First-principles data

1. tetragonal PdPtIn4 (P4/mmm): r2SCAN width of the hyperbolic range of photon energy 0.00 eV, chroma C* 17, lightness L* 81, redness a* 14, yellowness b* 9, least plasma energy over polarisations 7.83 eV
2. NbSeCl (R3m): r2SCAN+D4 volume 22.4 Å³ per atom